crystal  case  method  transition-state interatomic distance of the C–H bond made in the reaction [Å]  transition-state interatomic distance of the In–C bond broken in the reaction [Å]  transition-state interatomic distance of the As–H bond broken in the reaction [Å]  lower bound on the imaginary frequency of the transition state [cm⁻¹]
otherwise clean InAs(001)-β2(2×4)  reaction C2H5* + H* → C2H6(g) (recombinative desorption) at a threefold atom at the trench's edge and the dimer atom that it bears (In-C2H5 and As-H), 2.96 nm² cell  r2SCAN+rVV10  1.66  2.37  1.78  1214